1. Sc12Ni6In (Im-3, No. 204): r²SCAN logarithmic volume derivative of the magnetic moment 0.46, bulk modulus 80.6 GPa
2. AuTi2S4 (Fd-3m, No. 227): r²SCAN logarithmic volume derivative of the magnetic moment 3.24, bulk modulus 97.3 GPa